DFT results

formula  system  functional  remark  metastable transition level above valence band (+7/+6) [eV]  metastable transition level below conduction band (+7/+6) [eV]
monoclinic hafnium oxide  complex formed by S replacing O and Ta replacing Hf  HSE  the host may rearrange around S_O–Ta_Hf(+7); S_O–Ta_Hf(+7) may not be converged; a level of S_O–Ta_Hf may be missing  1.48  4.21